At the r2SCAN meta-GGA level, Vac_In (q = 0) (site 2 of 3) in tetragonal Sn₃In₅ (P4/mmm, #123) (32-atom cell) shows an average outward relaxation of the first-neighbor shell around the defect of -0.119 Å and a maximum change in position of a host atom of 0.422 Å. At the r2SCAN meta-GGA level, Vac_La (q = 0) (next to 3 Sb and 3 Te) in rhombohedral SnLa₈Sb₃Te₄ (R-3m, #166) (32-atom cell) shows an average outward relaxation of the first-neighbor shell around the defect of 0.019 Å and a maximum change in position of a host atom of 0.072 Å. According to DFT-LDA, the tetragonal NiCaCN(100) surface (P4/nmm, #129) (10.3 Å film) has a D(E) averaged from about 0.2 eV below to about 0.2 eV above EF of 0.425 states/eV per atom. According to HSE12s, orthorhombic SnAg₂MgTe₂Se₂ (Fmm2, #42) has a calculated electronic band gap of 0.74 eV. At the r2SCAN meta-GGA level, Sb_As (site 3 of 3) in orthorhombic CuAu₃Ba₂As₄ (C222, #21) (1 in 12) shows a ΔE_sub of -0.09 eV. According to DFT (PBEsol), Vac_Ca (q = 0) in orthorhombic InZnCa (Pnma, #62) (24-atom cell, from the pure elements) has an E_form of 2.38 eV. According to r2SCAN meta-GGA, YMn7O12 (Im-3) (remark: not the ground state) has a D(E) averaged from about 0.4 eV below to about 0.4 eV above EF of 0.172 states/eV per atom, a DOS spin polarization near EF of 96.85 % and a largest local spin magnetic moment μ_spin of 3.930 Bohr magnetons. According to r2SCAN+D3(BJ)-ATM, Vac_Ga (q = 0) in monoclinic ordered AgGaS₀.₅Te₁.₅ (C2, #5) (32-atom cell, from the pure elements) has an E_form of 2.94 eV. According to DFT (PBEsol), Vac_N (q = 0) in tetragonal NiCrN₂ (I-42d, #122) (32-atom cell) (remark: doubtful) has an average outward relaxation of the first-neighbor shell around the defect of -0.087 Å and a maximum change in position of a host atom of 0.158 Å. According to DFT (PBEsol), tetragonal Cu₄NiPd (P4/mmm, #123) has a V/N of 11.7 Å3/atom. At the PBEsol+DMFT level, monoclinic H₂NiSeO₅ (C2/c, #15) shows a largest paramagnetic-state d-shell local moment at long times of 1.872 Bohr magnetons and a largest instantaneous d-shell magnetic moment of 1.908 Bohr magnetons. According to r2SCAN meta-GGA, the monoclinic Al₃Ni₇(010) surface (C2/m, #12) (5.4 Å film) has a D(E) averaged from about 0.2 eV below to about 0.2 eV above EF of 0.867 states/eV per atom. According to HSE06 hybrid DFT, Al_Mn (q = 0) in cubic AlFe₂Mn (F-43m, #216) (32-atom cell) has a D(E) averaged from about 0.4 eV below to about 0.4 eV above EF of 0.350 states/eV per atom, a DOS spin polarization near EF of 10.14 %, a total spin magnetic moment of the cell of 21.95 Bohr magnetons and a largest local spin magnetic moment μ_spin of 3.757 Bohr magnetons. According to r2SCAN meta-GGA, Vac_Si (q = 0) in tetragonal USiS (P4/nmm, #129) (24-atom cell) has a D(E) averaged from about 0.4 eV below to about 0.4 eV above EF of 0.873 states/eV per atom, a DOS spin polarization near EF of 53.60 %, a total spin magnetic moment of the cell of 16.53 Bohr magnetons and a largest local spin magnetic moment μ_spin of 2.037 Bohr magnetons. At the r2SCAN+rVV10 level, Co_Cu in orthorhombic copper germanium selenide (Imm2, #44) (10% Co) shows a D(E) averaged from about 0.4 eV below to about 0.4 eV above EF of 0.177 states/eV per atom, a DOS spin polarization near EF of -8.05 %, a total spin magnetic moment of the cell of 2.356 Bohr magnetons and a largest local spin magnetic moment μ_spin of 2.156 Bohr magnetons. According to optB88-vdW, the (110) surface of TiIrZn2 (F-43m) (10.8 Å film) (remark: doubtful: the cell's symmetry or starting geometry may have kept it from a lower structure) has a work function φ of 4.64 eV. At the HSE06 hybrid DFT level, B_Al (site 2 of 4) in trigonal ordered In₀.₃₇₅Ga₀.₁₂₅Al₀.₅P (P3m1, #156) (1 in 12) shows a calculated width of the largest electronic gap close to EF of 1.503 eV and a calculated HOMO-LUMO energy gap ΔEHL of 1.503 eV. According to r2SCAN+SOC, the tetragonal Zr₂Hf₃C₂N₃(110) surface (I4mm, #107) (4.6 Å film) has a D(E) averaged from about 0.2 eV below to about 0.2 eV above EF of 0.398 states/eV per atom. According to AM05, Ca_La in cubic ZnLa₂Ge (Fm-3m, #225) (1 in 16) (remark: doubtful: it includes the strain energy of another functional's geometry) has a ΔE_sub of 0.15 eV. According to rev-vdW-DF2, the triclinic Mo₂W₂Ta₃(010) surface (P-1, #2) (11.9 Å film) has a work function φ of 4.43 eV. At the MACE-MPA-0 (machine-learned potential) level, tetragonal RhPtLaGe₂ (P4/nmm, #129) shows an elastic stiffness coefficient c44 of 45.57 GPa, a νH of 0.347, an isotropic aggregate VP of 4.065 km s⁻¹, a polycrystalline transverse sound velocity of 1.965 km s⁻¹ and a Debye temperature from elastic constants of 244.5 K. At the HSE06 hybrid DFT level, Ge_Ta in beta-ditantalum nitride (1 in 18) shows a ΔE_sub of 3.44 eV. According to DFT (PBEsol), the (110) surface of MgZr3Ti2 (P4/mmm) (4.3 Å film) has a D(E) averaged from about 0.2 eV below to about 0.2 eV above EF of 1.160 states/eV per atom. According to HSE06 hybrid DFT, orthorhombic Cu₂GeTeSe₂ (Cmc2₁, #36) has a median ħω of optical transitions of 3.681 eV. According to HSE06 hybrid DFT, monoclinic Ga₂Ti₂Y₂B (C2/m, #12) has a calculated electronic band gap of 0.00 eV. According to r2SCAN meta-GGA, Ga_Fe in tetragonal Al₄FeMn₃ (P4/mmm, #123) (1 in 4) has a D(E) averaged from about 0.4 eV below to about 0.4 eV above EF of 0.469 states/eV per atom, a DOS spin polarization near EF of -32.30 %, a total spin magnetic moment of the cell of 34.02 Bohr magnetons and a largest local spin magnetic moment μ_spin of 2.775 Bohr magnetons. At the DFT (PBEsol) level, monoclinic Al₁₀Ga₂SiAs₅Sb₆ (Cm, #8) (close pair) shows a calculated width of the largest electronic gap close to EF of 0.310 eV and a calculated HOMO-LUMO energy gap ΔEHL of 0.000 eV. At the DFT (PBEsol) level, the (100) surface of CeOsSi3 (I4mm) (10.4 Å film) shows a work function φ of 4.26 eV. According to WC, the tetragonal ZnPtTi₄(110) surface (P4/mmm, #123) (8.8 Å film) (remark: doubtful: it includes the strain energy of another functional's geometry) has a surface energy σ of 2.14 J/m2. According to PET-OMat-S (machine-learned potential), Va_Mo (q = 0) (site 2 of 3) in trigonal VMo₃SeTe₇ (P3m1, #156) (36-atom cell, from the pure elements) (remark: doubtful: it includes the strain energy of another functional's geometry) has an E_form of 2.90 eV. At the HSE06 hybrid DFT level, Mn_Al in CsCl-type ruthenium aluminide (1 in 16) (remark: doubtful) shows a ΔE_sub of 1.19 eV. According to OFR2, SrPdIn4 (P21/m) has a D(E) averaged from about 0.4 eV below to about 0.4 eV above EF of 0.394 states/eV per atom.